First-principles data

GGA-PBEsol gives aluminum-site cobalt (next to 8 Al and 4 Mn) in Mn5Al8 (R3m) (1 of 16 replaced) (remark: doubtful) a ΔE_sub of -0.3 eV.
GGA-PBEsol predicts that barium-site calcium in Ba3Pt4Sn4 (I-42m) (1 of 9 replaced) has a density of states within about 0.4 eV of the Fermi energy of 0.598 states/eV per atom.
GGA-PBEsol predicts that a neutral arsenic-on-platinum antisite (next to 1 As) in Ba2Pt8As (Cm) (supercell of 33 atoms) has a density of states within about 0.4 eV of the Fermi energy of 0.539 states/eV per atom.
r²SCAN gives tin-site germanium in Ba2ZnSn (P21/m) (1 of 8 replaced) a unit cell dimension a of 7.046 Å, a cell parameter along the b axis of 4.799 Å, a c of 9.475 Å, a ⟨dNN⟩ (dopant site, 2-fold coordination) of 2.777 Å and a relative change in volume per atom of -1.137 %.
HSE predicts that Cs2MnF2Cl4(100) (I4/mmm) (6.9-Å-thick slab) has an E_vac − E_CBM of 5.2 eV.
PET-MAD-S 1.6 (machine-learned potential) predicts that a neutral Al vacancy in θ-Al2Cu (I4/mcm) (24-atom cell, Al-rich) has an E_form of 1.4 eV.
GGA-PBEsol gives a neutral vacancy on the zirconium sublattice in Zr3TiIn3Se8 (R-3m) (supercell size: 30 atoms, reference: pure elements) an E_form of 2.3 eV.
r²SCAN gives germanium-site phosphorus in SrMgGe (Pnma) (1 of 8 replaced) a unit cell dimension a of 7.744 Å, a cell parameter along the b axis of 4.545 Å, a c of 8.778 Å, a ⟨dNN⟩ (dopant site, 9-fold coordination) of 3.133 Å and a relative change in volume per atom of -0.090 %.
PET-MAD-S 1.6+D3(BJ) (machine-learned potential) gives HgZnCd2S4 (Amm2) a ΔHf of -0.7 eV/atom.
HSEsol gives oxygen-site fluorine in La4Cu2O (I4/mmm) (1 of 5 replaced) a density of states within about 0.4 eV of the Fermi energy of 0.630 states/eV per atom.
BEEF-vdW gives carbon-site sulfur (site 2 of 2) in Zr5C3Sn2 (C2/m) (1 of 9 replaced) (remark: doubtful: it includes the strain energy of another functional's geometry) a ΔE_sub of -0.3 eV.
PET-OMat-S (machine-learned potential) predicts that K3NiO2(100) (P42/mnm) (12.0-Å-thick slab) has a surface energy per unit area of 0.4 J/m^2.
TM predicts that aluminum-site palladium (next to 8 Al and 4 Ti) in TiAl2 (I41/amd) (doped with 6.25% palladium) has a density of states within about 0.4 eV of the Fermi energy of 0.476 states/eV per atom.
GGA-PBEsol gives a neutral vacancy on the platinum sublattice in Pt2Pd4B (Fddd) (supercell of 28 atoms) a density of states within about 0.4 eV of the Fermi energy of 0.937 states/eV per atom.
DFT-LDA gives Zn2Ga4SeS7 (Pm) (remark: doubtful: it includes the strain energy of another functional's geometry) a ΔHf of -0.7 eV/atom.
r²SCAN predicts that aluminum-site gallium in In5Al (Fmmm) (1 of 4 replaced) has a density of states within about 0.4 eV of the Fermi energy of 0.413 states/eV per atom.